Simulation summary

At the r²SCAN+rVV10 level, CsRbIn₂I₈ [R3̄, no. 148] shows a nearest-neighbour In–I distance of 2.72 Å, a nearest-neighbour Rb–I distance of 3.64 Å and a nearest-neighbour Cs–I distance of 4.06 Å.
At the r2SCAN level, NbV₂Pd₉ [P4/mmm, no. 123] shows a nearest-neighbour V–Pd distance of 2.69 Å, a nearest-neighbour Nb–Pd distance of 2.75 Å and a Pd–Pd nearest-neighbor distance of 2.75 Å.
At the r²SCAN+rVV10 level, CaY₂Se₂S₂ [P2/m, no. 10] shows a nearest-neighbour Y–S distance of 2.70 Å, a nearest-neighbour Ca–S distance of 2.80 Å and a nearest-neighbour Y–Se distance of 2.86 Å.
At the r²SCAN+U level, Ba₂CdNpO₆ [P2₁/c, no. 14] shows a nearest-neighbour Np–O distance of 2.06 Å, a nearest-neighbour Cd–O distance of 2.29 Å and a nearest-neighbour Ba–O distance of 2.71 Å.
According to r²SCAN+U, AgCu2PdF8 [C2/m] has a nearest-neighbour Cu–F distance of 1.90 Å, a nearest-neighbour Ag–F distance of 2.10 Å and a nearest-neighbour Pd–F distance of 2.10 Å.
At the r2SCAN level, MnIr₃ [C2/m, no. 12] shows an Ir–Ir nearest-neighbor distance of 2.69 Å and a nearest-neighbour Mn–Ir distance of 2.70 Å.
According to r²SCAN+rVV10, Sc₄CI₂Br₃ [C2/m, no. 12] has a nearest-neighbour Sc–C distance of 2.20 Å, a nearest-neighbour Sc–Br distance of 2.69 Å and a nearest-neighbour Sc–I distance of 2.89 Å.
At the r2SCAN level, SrPdF₄ [Fddd, no. 70] shows a nearest-neighbour Pd–F distance of 2.01 Å and a nearest-neighbour Sr–F distance of 2.49 Å.
According to r2SCAN, Ag8Au2Zn [C2/m] has an Ag–Ag nearest-neighbor distance of 2.83 Å, a nearest-neighbour Ag–Zn distance of 2.84 Å and a nearest-neighbour Ag–Au distance of 2.88 Å.
According to r²SCAN+rVV10, Na₂CaGeCl₆ [R3, no. 146] has a nearest-neighbour Ge–Cl distance of 2.66 Å, a nearest-neighbour Ca–Cl distance of 2.70 Å and a nearest-neighbour Na–Cl distance of 2.72 Å.
At the r²SCAN+U level, AgPu(PO₄)₂ [P1̄, no. 2] shows a nearest-neighbour P–O distance of 1.51 Å, a nearest-neighbour Ag–O distance of 2.08 Å and a nearest-neighbour Pu–O distance of 2.20 Å.
According to r²SCAN+U, Ag₂Cu₂F₇ [Cm, no. 8] has a nearest-neighbour Cu–F distance of 1.88 Å and a nearest-neighbour Ag–F distance of 2.20 Å.
According to r2SCAN, Rb₂Zn₅As₄ [Cmcm, no. 63] has a nearest-neighbour Zn–As distance of 2.48 Å and a nearest-neighbour Rb–As distance of 3.43 Å.
According to r2SCAN, TaWMo₂ [Fm3̄m, no. 225] has a nearest-neighbour Ta–Mo distance of 2.76 Å and a nearest-neighbour W–Mo distance of 2.76 Å.
According to r²SCAN+rVV10, Sr₂RhAs [P2₁/m, no. 11] has a nearest-neighbour Rh–As distance of 2.47 Å and a nearest-neighbour Sr–Rh distance of 2.91 Å.
At the r²SCAN+rVV10 level, (O₂)PbF₅ [P1̄, no. 2] shows an O–O nearest-neighbor distance of 1.14 Å and a nearest-neighbour Pb–F distance of 2.04 Å.